Calculations on interstitial hydrogen near the interface between amorphous HfO2 and monolayer WS2 (interface 2, 0.4 Å deep in monolayer WS2, binds 1 O when in charge state +1 and 1 Hf when in charge state -1) with HSE06+D3(BJ) (remark: one site in one model; this method missed its lab check) yield an isotropic W-183 hyperfine coupling constant of the atom with the largest spin density, charge state 0 of 36.1 MHz.
With hybrid DFT (HSE06), we obtain for W on Ga's site with added H near the interface of amorphous Al2O3 on β-Ga2O3(-201) (2.3 Å into the β-Ga2O3 from interface 1) (remark: one site in one model; the passivant doesn't stay bonded at the defect; its depth differs with its charge; this method missed its lab check) an isotropic W-183 hyperfine coupling constant of the atom with the largest spin density, charge state +2 of -128.4 MHz.